DFT results

When the O/Rh(100) penetration TS (1.7 × 10¹⁴ O atoms/cm², between the preferred subsurface site in the top 2.15 Å and the preferred site 2.15–4.3 Å deep) is calculated with rev-vdW-DF2 (remark: the saddle leads to a state with a displaced host atom), the height of the oxygen atom over the uppermost atoms of the pristine surface is -1.83 Å, the O–Rh NN distance is 1.91 Å and the net charge on oxygen (Bader partitioning) is -0.80 e. We ran rev-vdW-DF2 on the transition state for diffusion of O into the Ni-terminated δ-Ni2Si(100) surface (axes b < a < c, 1.9 O atoms/nm², between its most stable site on the surface and that up to 2.15 Å deep) and found that its height of the oxygen atom over the uppermost atoms of the pristine surface is -1.89 Å, its O–Si NN distance is 1.79 Å, its O–Ni NN distance is 1.96 Å and its net charge on oxygen (Bader partitioning) is -1.30 e. When the O/W(110) penetration TS (adsorbed O at 10.5 nm⁻² (6/cell), least-bound atom only, rest left on the surface, connecting its best site in the top 2.15 Å with its best site 2.15–4.3 Å into the slab) is calculated with rev-vdW-DF2, the height of the oxygen atom over the uppermost atoms of the pristine surface is -2.33 Å, the O–W NN distance is 1.95 Å, the nearest-neighbor O–O distance between this atom and the rest of the layer is 4.01 Å and the net charge on oxygen (Bader partitioning) is -1.25 e. When TiN(100) with O in subsurface interstitial sites (O areal density 1.4 nm⁻², energetically preferred site in the top 2.15 Å of the solid) is calculated with rev-vdW-DF2 (remark: a host atom moved far off its site), the height of the oxygen atom over the uppermost atoms of the pristine surface is -0.02 Å, the O–N NN distance is 1.54 Å, the O–Ti NN distance is 2.15 Å and the net charge on oxygen (Bader partitioning) is -1.02 e.